First-principles data

| formula | space group | case | theory | result |
|---|---|---|---|---|
| Ag3AuTe2 | P-1 | 197Au Mössbauer spectrum | r²SCAN+rVV10 | gold quadrupole splitting Δ -2.78 mm/s; Vzz(Au) -25.1 ×10²¹ V/m²; EFG asymmetry (Au) 0.51 |
| monoclinic Au(AsF₆)F | No. 14 | 197Au Mössbauer effect | r²SCAN+rVV10 | gold quadrupole splitting Δ -2.30 mm/s; Vzz(Au) -20.9 ×10²¹ V/m²; EFG asymmetry (Au) 0.47 |
| orthorhombic EuYAuTe₃ | No. 63 | 197Au Mössbauer effect | r²SCAN+rVV10 | gold quadrupole splitting Δ 0.71 mm/s; Vzz(Au) 6.35 ×10²¹ V/m²; EFG asymmetry (Au) 0.61 |
| hexagonal Y₃Mg₃IrPd₂ | No. 189 | 193Ir Mössbauer effect | r2SCAN | iridium quadrupole splitting Δ 1.15 mm/s; Vzz(Ir) 7.43 ×10²¹ V/m²; EFG asymmetry (Ir) 0.00 |
| monoclinic ZnIrCl₆ | No. 5 | 193Ir Mössbauer effect | r²SCAN+rVV10 | iridium quadrupole splitting Δ 0.64 mm/s; Vzz(Ir) 4.18 ×10²¹ V/m²; EFG asymmetry (Ir) 0.01 |
| tetragonal Cu₂AuGa | No. 119 | 197Au Mössbauer effect | r2SCAN | gold quadrupole splitting Δ -0.12 mm/s; Vzz(Au) -1.09 ×10²¹ V/m²; EFG asymmetry (Au) 0.00 |
| rhombohedral Sc₄Rh₂PtAu | No. 166 | 197Au Mössbauer effect | r2SCAN | gold quadrupole splitting Δ -0.16 mm/s; Vzz(Au) -1.54 ×10²¹ V/m²; EFG asymmetry (Au) 0.00 |
| LaAu2Al | Pnma | 197Au Mössbauer spectrum | r2SCAN | gold quadrupole splitting Δ -2.26 mm/s; Vzz(Au) -19.7 ×10²¹ V/m²; EFG asymmetry (Au) 0.72 |
| orthorhombic LaPdAu₂ | No. 63 | 197Au Mössbauer effect | r2SCAN | gold quadrupole splitting Δ -0.66 mm/s; Vzz(Au) -5.49 ×10²¹ V/m²; EFG asymmetry (Au) 0.95 |
| Mg3Pd4Au | Pmmm | 197Au Mössbauer spectrum | r2SCAN | gold quadrupole splitting Δ 0.91 mm/s; Vzz(Au) 8.23 ×10²¹ V/m²; EFG asymmetry (Au) 0.48 |
| tetragonal Ta₂RhAu | No. 123 | 197Au Mössbauer effect | r2SCAN | gold quadrupole splitting Δ -2.56 mm/s; Vzz(Au) -24.2 ×10²¹ V/m²; EFG asymmetry (Au) 0.00 |
| orthorhombic BiZn₂IrO₈ | No. 65 | 193Ir Mössbauer effect | r2SCAN | iridium quadrupole splitting Δ -2.57 mm/s; Vzz(Ir) -14.6 ×10²¹ V/m²; EFG asymmetry (Ir) 0.94 |
| BaIr2GaGe | I4mm | 193Ir Mössbauer spectrum | r2SCAN | iridium quadrupole splitting Δ 2.03 mm/s; Vzz(Ir) 13.1 ×10²¹ V/m²; EFG asymmetry (Ir) 0.10 |
| tetragonal Cr₈Ir | No. 139 | 193Ir Mössbauer effect | r2SCAN | iridium quadrupole splitting Δ 1.15 mm/s; Vzz(Ir) 7.44 ×10²¹ V/m²; EFG asymmetry (Ir) 0.00 |
| Ba2AuAs2 | C2/m | 197Au Mössbauer spectrum | r²SCAN+rVV10 | gold quadrupole splitting Δ 4.85 mm/s; Vzz(Au) 45.0 ×10²¹ V/m²; EFG asymmetry (Au) 0.31 |
| orthorhombic Ag₅AuZn₆ | No. 71 | 197Au Mössbauer effect | r2SCAN | gold quadrupole splitting Δ 0.23 mm/s |